Calculated properties

* Cs₂NiBrCl₅ [I4mm], Te on the Br site (Te_Br), substitution level 1/4: HSE06 net spin magnetisation per cell 3 Bohr magnetons, maximum site-projected spin moment 0.964 Bohr magnetons
* Ca₂CdI₆ [C2/m], neutral Ca-site vacancy (V_Ca), simulation box of 27 atoms: rVV10 net spin magnetisation per cell 2 Bohr magnetons, maximum site-projected spin moment 0.310 Bohr magnetons
* cadmium diarsenide (CdAs₂) [I4₁22], Mn on the Cd site (Mn_Cd), substitution level 1/16: r2SCAN net spin magnetisation per cell 5 Bohr magnetons, maximum site-projected spin moment 4.479 Bohr magnetons
* NaLiY₂F₈ [Cmcm], neutral Li interstitial (Liᵢ), simulation box of 24 atoms: AM05 net spin magnetisation per cell 1 Bohr magnetons, maximum site-projected spin moment 0.064 Bohr magnetons
* Ag₆GeSO₈ [I4₁/amd], Mo on the Ag site (Mo_Ag) (5-fold site), substitution level 1/12: PBEsol (remark: doubtful: the moment doesn't fit the electron count, so bands are partly filled on this k-mesh) net spin magnetisation per cell 2.704 Bohr magnetons, maximum site-projected spin moment 1.280 Bohr magnetons
* GaAl₅N₆ [P3m1], neutral N-site vacancy (V_N) (site 2 of 6), simulation box of 48 atoms: optB86b-vdW (remark: doubtful) net spin magnetisation per cell 0.126 Bohr magnetons, maximum site-projected spin moment 0.008 Bohr magnetons
* BeZnSeTe [R3m], Bi on the Se site (Bi_Se), substitution level 1/7: r2SCAN net spin magnetisation per cell 1 Bohr magnetons, maximum site-projected spin moment 0.256 Bohr magnetons
* barium thioaluminate (BaAl₂S₄) [P4/nbm], neutral Al interstitial (Alᵢ), simulation box of 28 atoms: r2SCAN net spin magnetisation per cell 1 Bohr magnetons
* wolframite-type nickel molybdate, Bi on the Ni site (Bi_Ni), substitution level 1/4: WC (remark: not the ground state) net spin magnetisation per cell 5 Bohr magnetons, maximum site-projected spin moment 1.422 Bohr magnetons
* BiAlO₃ [P4mm], Hg on the Al site (Hg_Al), substitution level 1/8: LDA (remark: doubtful) net spin magnetisation per cell 0.455 Bohr magnetons, maximum site-projected spin moment 0.048 Bohr magnetons
* Cs₂BaI₄ [C2/m], neutral Cs-site vacancy (V_Cs), simulation box of 28 atoms: TASK (remark: doubtful: the moment doesn't fit the electron count, so bands are partly filled on this k-mesh) net spin magnetisation per cell 0.503 Bohr magnetons, maximum site-projected spin moment 0.099 Bohr magnetons
* RbSb [P212121], Pb substituting for Sb (7-fold site), 1 in 16: r2SCAN net spin magnetisation per cell 1 Bohr magnetons, maximum site-projected spin moment 0.265 Bohr magnetons
* lithium manganese borate (LiMnBO₃) [P6̄], Pd on the Li site (Pd_Li), substitution level 1/6: BEEF-vdW (remark: not the ground state) net spin magnetisation per cell 29 Bohr magnetons, maximum site-projected spin moment 4.491 Bohr magnetons
* tetragonal K<sub>3</sub>CrO<sub>8</sub> [I-42m], Rb at the K position (12-fold site), substitution level 1/6: v2-sregTM net spin magnetisation per cell 1.985 Bohr magnetons, maximum site-projected spin moment 1.132 Bohr magnetons
* In₂BP₃ [I4̄m2], Fe on the In site (Fe_In), substitution level 1/10: HSE06 (remark: doubtful) net spin magnetisation per cell 1 Bohr magnetons
* Cs₂OsO₂Cl₄ [I4/mmm], S on the Cl site (S_Cl), dopant: S, 6.25%: optB88-vdW net spin magnetisation per cell 1 Bohr magnetons, maximum site-projected spin moment 0.565 Bohr magnetons
* matlockite-type BaFI [P4/nmm], O substituting for F, 1 in 8: PBEsol+D3(BJ) net spin magnetisation per cell 0.937 Bohr magnetons, maximum site-projected spin moment 0.431 Bohr magnetons
* BaVO₃Cl [Pnma], F on the O site (F_O) (2-fold site), substitution level 1/24: r2SCAN net spin magnetisation per cell 1 Bohr magnetons, maximum site-projected spin moment 0.788 Bohr magnetons
* BaPdCl₄ [Pbcn], Sb on the Pd site (Sb_Pd), substitution level 1/4: rVV10 net spin magnetisation per cell 1.006 Bohr magnetons, maximum site-projected spin moment 0.605 Bohr magnetons
* H2CoSO5 [C2/c], N substituting for O (next to 1 H and 1 S), 10% N: OFR2 (remark: doubtful: the moment doesn't fit the electron count, so bands are partly filled on this k-mesh) net spin magnetisation per cell 6.36 Bohr magnetons, maximum site-projected spin moment 2.783 Bohr magnetons
* chalcopyrite silver aluminum selenide, Pb on the Al site (Pb_Al), substitution level 1/10: BLYP net spin magnetisation per cell 0.925 Bohr magnetons, maximum site-projected spin moment 0.103 Bohr magnetons
* VTe2H [R3m], neutral V vacancy, 28-atom cell: rVV10 (remark: doubtful) net spin magnetisation per cell 0.292 Bohr magnetons, maximum site-projected spin moment 0.026 Bohr magnetons
* barium nickelate (BaNiO₃) [P6₃mc], Al on the Ni site (Al_Ni), substitution level 1/6: r2SCAN net spin magnetisation per cell 1 Bohr magnetons, maximum site-projected spin moment 0.070 Bohr magnetons
* Mg₂CdZnS₄ [I4̄2m], Cu on the Cd site (Cu_Cd), substitution level 1/4: r2SCAN net spin magnetisation per cell 1 Bohr magnetons, maximum site-projected spin moment 0.457 Bohr magnetons